Calculated properties

| Crystal | Case | Method | Remark | Favored charge state with the Fermi energy at the 4H-SiC VBM [e] | Stable charge q for a Fermi energy at the 4H-SiC conduction-band edge [e] |
|---|---|---|---|---|---|
| Si on C's site near the interface of nitrided SiO2 on the polar faces of 4H-SiC | 3.1 Å into the 4H-SiC from interface 2, the C face, (000-1), of 4H-SiC against nitrided SiO2, at a site bonded to 4 Si | TASK | one site in one model; shallow levels aren't counted; includes a wider rearrangement of the stack | 4 | -2 |